Y3Li4Ge4 (Immm) by MACE-MPA-0 (machine-learned potential) => formation enthalpy -0.69 eV atom⁻¹